Simulation summary

monoclinic MgAlO(PO4) (P21/c) was studied in DFT-r2SCAN, where its electron DOS mass m_de equals 0.49 mₑ, its CB effective density of states at 300 K equals 8.6e+18 cm⁻³, its ΔE to next CB equals 1.43 eV, its effective mass of a hole (m*_h) equals 5.3 mₑ, its hole density-of-states effective mass equals 6.7 mₑ and its N_v at 300 K equals 4.3e+20 cm⁻³.
Within DFT-r2SCAN, orthorhombic CsGaH2 (Pnma) is found to have an electron DOS mass m_de of 1.3 mₑ, a CB effective density of states at 300 K of 3.8e+19 cm⁻³, a ΔE to next CB of 0.00 eV, an effective mass of a hole (m*_h) of 0.27 mₑ, a hole density-of-states effective mass of 0.88 mₑ and a N_v at 300 K of 2.1e+19 cm⁻³.
trigonal LiPtIO6 (P-31c) was studied in DFT-r2SCAN, where its electron DOS mass m_de equals 5.6 mₑ, its CB effective density of states at 300 K equals 3.4e+20 cm⁻³, its ΔE to next CB equals 0.06 eV, its effective mass of a hole (m*_h) equals 3.3 mₑ, its hole density-of-states effective mass equals 13 mₑ and its N_v at 300 K equals 1.1e+21 cm⁻³.
Within r2SCAN+rVV10, Sr2VS4 (Pnn2) is found to have an electron DOS mass m_de of 5.0 mₑ, a CB effective density of states at 300 K of 2.8e+20 cm⁻³, a separation between the lowest conduction band and the next one of the same spin of 0.00 eV, a separation between E_c↑ and E_c↓ of 0.65 eV, an effective mass of a hole (m*_h) of 8.0 mₑ and a hole density-of-states effective mass of 6.9 mₑ.
monoclinic NaAc2TaO6 (P21/c) was studied in DFT-r2SCAN, where its electron DOS mass m_de equals 2.5 mₑ, its CB effective density of states at 300 K equals 1e+20 cm⁻³, its ΔE to next CB equals 0.04 eV, its effective mass of a hole (m*_h) equals 4.5 mₑ, its hole density-of-states effective mass equals 8.7 mₑ and its N_v at 300 K equals 6.4e+20 cm⁻³.
trigonal LiTlTcCl6 (P-31c) was studied in r2SCAN+rVV10, where its electron DOS mass m_de equals 9.4 mₑ, its CB effective density of states at 300 K equals 7.2e+20 cm⁻³, its separation between the lowest conduction band and the next one of the same spin equals 0.00 eV, its effective mass of a hole (m*_h) equals 2.8 mₑ, its hole density-of-states effective mass equals 3.1 mₑ and its N_v at 300 K equals 1.4e+20 cm⁻³.
Within r2SCAN+rVV10, CsNa2CuS2 (I4/mmm) is found to have an electron DOS mass m_de of 0.37 mₑ, a CB effective density of states at 300 K of 5.6e+18 cm⁻³, a ΔE to next CB of 1.13 eV, an effective mass of a hole (m*_h) of 2.2 mₑ, a hole density-of-states effective mass of 4.7 mₑ and a N_v at 300 K of 2.6e+20 cm⁻³.
Within r2SCAN+U, triclinic Li4Mn3Fe3Sb2O16 (P1) is found to have an electron DOS mass m_de of 3.6 mₑ, a CB effective density of states at 300 K of 1.7e+20 cm⁻³, a separation between the lowest conduction band and the next one of the same spin of 0.04 eV, a separation between E_c↑ and E_c↓ of 1.30 eV, an effective mass of a hole (m*_h) of 3.7 mₑ and a hole density-of-states effective mass of 2.6 mₑ.
monoclinic Sn2OF2 (C2/m) was studied in r2SCAN+rVV10, where its electron DOS mass m_de equals 0.90 mₑ, its CB effective density of states at 300 K equals 2.1e+19 cm⁻³, its ΔE to next CB equals 0.88 eV, its effective mass of a hole (m*_h) equals 1.1 mₑ, its hole density-of-states effective mass equals 3.6 mₑ and its N_v at 300 K equals 1.7e+20 cm⁻³.
triclinic Ag6MgMo10O33 (P1) was studied in r2SCAN+U, where its electron DOS mass m_de equals 9.0 mₑ, its CB effective density of states at 300 K equals 6.8e+20 cm⁻³, its separation between the lowest conduction band and the next one of the same spin equals 0.00 eV, its hole density-of-states effective mass equals 13 mₑ, its N_v at 300 K equals 1.1e+21 cm⁻³ and its separation of the two highest valence bands in the VBM spin channel equals 0.03 eV.
triclinic Na2CuMnBr6 (P1) was studied in r2SCAN+U+rVV10, where its electron DOS mass m_de equals 6.7 mₑ, its CB effective density of states at 300 K equals 4.4e+20 cm⁻³, its separation between the lowest conduction band and the next one of the same spin equals 0.11 eV, its separation between E_c↑ and E_c↓ equals 3.39 eV, its effective mass of a hole (m*_h) equals 9.5 mₑ and its hole density-of-states effective mass equals 4.4 mₑ.
trigonal Al2WO6 (P-31m) was studied in DFT-r2SCAN, where its electron DOS mass m_de equals 7.1 mₑ, its CB effective density of states at 300 K equals 4.7e+20 cm⁻³, its ΔE to next CB equals 0.00 eV, its effective mass of a hole (m*_h) equals 0.93 mₑ, its hole density-of-states effective mass equals 1.3 mₑ and its N_v at 300 K equals 3.9e+19 cm⁻³.
Within r2SCAN+U, LiMnP4O12 (P1) is found to have an electron DOS mass m_de of 11 mₑ, a CB effective density of states at 300 K of 8.8e+20 cm⁻³, a separation between the lowest conduction band and the next one of the same spin of 2.02 eV, an effective mass of a hole (m*_h) of 24 mₑ, a hole density-of-states effective mass of 13 mₑ and a N_v at 300 K of 1.2e+21 cm⁻³.
Within DFT-r2SCAN, KAsO3 (P212121) is found to have an electron DOS mass m_de of 0.60 mₑ, a CB effective density of states at 300 K of 1.2e+19 cm⁻³, a ΔE to next CB of 0.49 eV, an effective mass of a hole (m*_h) of 9.6 mₑ, a hole density-of-states effective mass of 12 mₑ and a N_v at 300 K of 1e+21 cm⁻³.
Within r2SCAN+rVV10, monoclinic TlAg2CaCl8 (P2/m) is found to have an electron DOS mass m_de of 6.9 mₑ, a CB effective density of states at 300 K of 4.5e+20 cm⁻³, a separation between the lowest conduction band and the next one of the same spin of 1.04 eV, an effective mass of a hole (m*_h) of 3.0 mₑ, a hole density-of-states effective mass of 6.3 mₑ and a N_v at 300 K of 4e+20 cm⁻³.
Within DFT-r2SCAN, monoclinic La2WO4(TeO3)2 (C2/c) is found to have an electron DOS mass m_de of 6.6 mₑ, a CB effective density of states at 300 K of 4.3e+20 cm⁻³, a ΔE to next CB of 0.00 eV, an effective mass of a hole (m*_h) of 4.9 mₑ, a hole density-of-states effective mass of 8.2 mₑ and a N_v at 300 K of 5.9e+20 cm⁻³.